{"compound": "rhombohedral ScCa2BiO6", "space_group": "R3", "method": "M06-SX", "calculated E_g (direct) [eV]": 4.592}
{"compound": "zinc-blende BeTe", "system": "[001] axis strained uniaxially by -1%", "method": "hybrid DFT (HSE06)", "calculated E_g (direct) [eV]": 4.432, "measured": "unstrained BeTe (F-43m): smallest direct gap 4.2 eV"}